| compound | space group | system | theory | remark | result |
|---|---|---|---|---|---|
| SiH$_{3}$N(CH$_{3}$)$_{2}$* → SiH$_{2}$N(CH$_{3}$)$_{2}$* + H* on Si-terminated NbSi$_{2}$(10$\bar{1}$2) with 13.7 Si/nm² preadsorbed | - | 1.53 nm² cell | r²SCAN+rVV10//rev-vdW-DF2 | the same calculation in rev-vdW-DF2 missed its lab check on clean surfaces' barriers; the surface itself rearranges; the layer has a lower arrangement that the search missed; the barrier may be too high, as the path starts above the reactants' lowest state | activation barrier from the adsorbed reactant 1.02 eV |
| α-quartz SiO$_{2}$(0001) with 9.7 geminal silanols per nm² | - | band of the O-H stretch of weakly hydrogen-bonded OH bonded to Si (one mode per cell) at the reacting site after the step O-H* + HfCl4 → O-HfCl3* + HCl, 1.4 nm² cell | DFT-PBEsol | such values missed their lab check in r2SCAN+rVV10; the product may have lower forms | harmonic wavenumber 3597 cm-1 |
| amorphous SiOₓ with x = 1.5 (modelled as Si44O66) | - | one NH3 molecule, at one cell's lowest site, centred 2.34 Å from the nearest atom of the undisturbed glass, closest contact N to Si 2.04 Å | rev-vdW-DF2 on r²SCAN+rVV10 geometries | not checked against measurements; the glass is a bond-switching model | solution energy (from the free gas, negative if bound) -0.61 eV |
| aluminium nitride (AlN) | - | substitutional chlorine on the nitrogen site, net spin 0 μB at charge 0 and 1 μB at charge -1 | HISS | such barriers missed their lab check, and real ones can be far lower | classical capture barrier from the configuration-coordinate curves (electron capture at charge 0) 0.00 eV; Marcus capture barrier (electron capture at charge 0) 0.00 eV |
| sphalerite-type ZnS(110), clean surface | - | etch step HF(g) → F (on 1 Zn) + H (on 1 S), with the surface's Zn-S parted (HF splitting its H-F bond, starting over Zn and S), 1.22 nm² cell | r²SCAN+rVV10 | the product is barely a minimum | zero-point correction to the reaction energy (from the separated reactants to the product) -0.01 eV |
| boron nitride (BN) | F$\bar{4}$3m | substitutional carbon on the boron site neighboring substitutional magnesium on the boron site, charge -1, spin 1/2, about C1 symmetry, nucleus: B with 4 N at 1.54 to 1.57 Å, 2.31 Å from the atom with the most spin | DFT-HSE06 | this charge is never the stable one | quadrupole coupling eQVzz/h of ¹¹B 0.28 MHz; field-gradient asymmetry η 0.77; net spin on the atom (in its Voronoi cell) 0.021 electrons; net s spin on the atom (in its PAW sphere) 0.003 electrons; net p spin on the atom (in its PAW sphere) 0.006 electrons |
| Co diffusion along the (10$\bar{1}$2)[1$\bar{2}$10] symmetric tilt grain boundary in hcp Ru | - | - | DFT-r2SCAN | this method missed its lab check; may depend on the cell's width | migration barrier of the Co interstitial or interstitialcy (along [10-1-1]) 2.48 eV |
| a-InGaZnO (In:Ga:Zn = 1:3:2) | - | metal with a share of the trapped electrons at interstitial H (charge -1; with two electrons trapped on metals) | HSE06 on r²SCAN geometries | such values missed their lab check; a learned potential made the glass; some sites include a lasting rearrangement of the glass; most sites are probably less stable than at charge +1 | size of the quadrupole coupling C_Q of ⁷¹Ga (highest of 20 sites where that is Ga) 43.3 MHz; scatter (1σ) of the size of the quadrupole coupling C_Q of ⁷¹Ga (over 20 sites where that is Ga) 8.3 MHz |
| tantalum(III) nitride (TaN) | P$\bar{6}$2m | argon diffusing interstitially, on the way Ar takes a site of N and pushes that atom out, in the fastest direction, along [001], under 1 bar of Ar, as if the solution stayed dilute and no compound formed | RPBE + harmonic transition-state theory on rescaled r²SCAN geometries and vibrations | not checked against measurements; the small cell strains the interstitial, raising its energy; the small cell strains the saddle, raising its energy; one saddle of the network is mostly a move of host atoms, with an assumed prefactor; a lower path may have been missed | log10 of the permeability in atoms/(m s) (100 °C) -203.4; log10 of the permeability in atoms/(m s) (400 °C) -105.8; log10 of the permeability in atoms/(m s) (800 °C) -60.5 |
| rutile TiO2 | P42/mnm | Mo on Ti's site, charge -1, spin 3/2, about D2h symmetry, nucleus: Mo with 6 O at 2.05 to 2.06 Å, part of the defect and with the most spin | DD-PBE0 on HSE06 geometries | not checked against measurements | quadrupole coupling eQVzz/h of ⁹⁵Mo -1.93 MHz |
| monoclinic hafnium(IV) oxide | - | substitutional magnesium on the hafnium site neighboring copper in an interstitial position, charge 0, spin 1/2, about C1 symmetry, nucleus: Cu with 4 O at 1.90 to 1.95 Å, 1 Mg at 2.46 Å and 1 Hf at 2.65 Å, part of the defect and with the most spin | r²SCAN on HSE06 geometries | transition-metal guests' couplings missed their lab check; the orbital term is left out, and may be large | axial ⁶³Cu hyperfine coupling b (A∥ = a + 2b) -233 MHz |
| F-43m AlSb containing 2.7×10²⁰ cm⁻³ of O_Sb defects (1.56% of Sb sites) | - | periodic array of neutral dopants, at the undoped r2SCAN+rVV10 lattice, site symmetry 3m, no spin-orbit coupling | DFT-r2SCAN | not checked against measurements | theoretical mean energy of the minority-spin impurity band in the gap (above the valence band edge) 0.94 eV; theoretical bottom of the minority-spin impurity band in the gap (above the valence band edge) 0.57 eV; theoretical top of the minority-spin impurity band in the gap (above the valence band edge) 1.08 eV; filling of the minority-spin impurity band in the gap 0.0 %; share on O of the minority-spin impurity band in the gap 8 %; share on O's neighbors of the minority-spin impurity band in the gap 23 % |
| monoclinic (P21/c) Hf0.5Zr0.5O2 with Gd on 6.25% of the cation sites, Ti on 3.12% of the cation sites and compensating vacancies on 1.56% of the O sites | - | stress-free, one quasi-random Zr15Hf14Gd2TiO63 cell | DFT-PBEsol | not checked against measurements | mean optical permittivity 5.11 |
| monoclinic zirconium(IV) oxide | P2$_{1}$/c | substitutional hafnium on the zirconium site neighboring substitutional lanthanum on the zirconium site, charge -1, atom: Hf with 7 O at 2.06 to 2.21 Å, part of the defect | DFT-r2SCAN | - | Bader charge of Hf (ground state) 2.65 e |
| the reaction Ir(MeCp)(cod)* → Ir(cod)* + (MeCp)* on Ir(111) precovered with 5.6 NH per nm² | - | 1.61 nm² cell, cod: 1,5-cyclooctadiene | RPBE//rev-vdW-DF2 | the layer has a lower arrangement that the search missed; the search may have missed a lower arrangement of the layer; DFT didn't follow the whole path | energy of the transition state relative to the gas-phase reactant 3.04 eV |
| freestanding (011)-oriented monoclinic Hf$_{0.5}$Zr$_{0.5}$O$_{2}$ (P21/c) thin film with a thickness of 8 cation layers | - | Hf and Zr in alternate planes, with 3 × (O replaced by 2 F) on each face per 38 Å² cell | r²SCAN+rVV10 | not checked against measurements | mean bond length of O bound to 3 cations (at the surface) 2.08 Å; mean Bader charge of O bound to 3 cations (at the surface) -1.30 e |
| indium zinc oxide (amorphous, 1 In per 2 Zn) | - | In atom (bonded to 5 O; 3.28 Å from the defect) at interstitial H (charge +1; as a hydroxyl; nearest metals Zn at 2.4 Å, Zn at 2.5 Å, Zn at 2.6 Å, In at 2.7 Å and Zn at 3.0 Å) | HSE06 on r²SCAN geometries | such values missed their lab check, which had only other elements; a learned potential made the glass; the sign means little, as η is near 1 | quadrupole coupling C_Q of ¹¹⁵In -177 MHz |
| wolfram (W) | Im$\bar{3}$m | ordered alloy with S substituting for 1 of 16 W atoms, neutral W15S cell of symmetry P4mm, in tension along [100], other stresses relaxed | DFT-r2SCAN | the cell distorts with no load, and only one orientation of that was followed | distance between the W-W neighbours that the load stretches most (at 0% tensile strain) 3.184 Å; distance between the W-W neighbours that the load stretches most (at 1% tensile strain) 3.218 Å; distance between the W-W neighbours that the load stretches most (at 2.5% tensile strain) 3.269 Å; distance between the W-W neighbours that the load stretches most (at 5% tensile strain) 3.355 Å; distance between the W-W neighbours that the load stretches most (at 7.5% tensile strain) 3.442 Å; distance between the W-W neighbours that the load stretches most (at 8.8% tensile strain) 3.495 Å |
| indium zinc oxide (amorphous, 5 In per 1 Zn) | - | O atom (bonded to 3 In; 3.28 Å from the defect) at an O vacancy (charge 0; the missing O was bonded to 4 In; nearest metals In at 1.9 Å, In at 1.9 Å, In at 2.3 Å, In at 2.4 Å and In at 3.8 Å) | LAK on r²SCAN geometries | such values missed their lab check; a learned potential made the glass; it may ionize in a larger cell | quadrupole coupling C_Q of ¹⁷O 3.70 MHz |
| reaction Ti(N(CH3)2)Cl* → TiCl* + N(CH3)2* on N/Ti-terminated TiN(100) | - | - | rev-vdW-DF2 | an earlier saddle may be higher | Ti-C distance in the transition state (breaking bond) 3.43 Å; magnitude of the transition state's imaginary frequency (rigid slab) 33 cm-1; net Bader charge on the adsorbate in the transition state -0.30 e; zero-point correction to the forward barrier -0.07 eV |
| H-saturated Si(100)-2×1 (two H per dimer, one on each Si) | - | reaction Si-H* + Ta(NMe2)5 → Si-NMe2* + TaH(NMe2)4 (ligand's swap with surface hydrogen), 1.18 nm² cell | transition-state theory on HSE06-D3(BJ)//r²SCAN+rVV10 with a ωB97M-V cluster correction | not checked against measurements | log10 of the rate constant of crossing the barrier in s⁻¹ (from the adsorbed state, 100 °C) -5.5; log10 of the rate constant of crossing the barrier in s⁻¹ (from the adsorbed state, 200 °C) -1.9; log10 of the rate constant of crossing the barrier in s⁻¹ (from the adsorbed state, 300 °C) 0.5; log10 of the rate constant of crossing the barrier in s⁻¹ (from the adsorbed state, 400 °C) 2.1 |
| niobium(III) nitride (NbN) | P$\bar{6}$m2 | substitutional silver on the niobium site | DFT-r2SCAN | not checked against measurements | solution energy (against bulk Ag and bulk Nb) 5.14 eV |
| aqueous Ta–N bond cleavage by H2O in TaO(OH)$_{2}$-NHTaO(OH)$_{2}$ (oxidized Ta nitride surface cluster) | - | 3 further explicit waters, in pure water, hydrolysis | r²SCAN-D4/SMD//B3LYP-D4 | this method missed its lab check; the metal has fewer neighbors than in many solids, so may react far more easily than its film; the metal may hold too few waters; ωB97M-V's barriers on metals are below measured ones; forms with a further bridge, which can be much lower, were left out | Gibbs energy barrier at 25 °C (largest rise from the reactants or any minimum reached first) 44.7 kJ/mol; log10 of the Eyring rate per bond in s⁻¹ (25 °C, in pure water) 5.0 |
| O in an interstitial site at the Σ5 (210)[001] symmetric tilt grain boundary of fcc Cu | - | one O atom per 0.14 nm² of boundary, pulled along its normal at 0 K with the lateral lattice held, 30-site bicrystal 3.6 Å across at its narrowest with boundaries 12 Å apart, strain counted from the clean bicrystal's length, tension positive | DFT-r2SCAN | not fully relaxed; a rearranged structure's, as it has already given way in part | normal stress (at 30.75% strain) 9.8 GPa; normal stress (at 31.5% strain) 9.9 GPa; normal stress (at 33% strain) 10.5 GPa |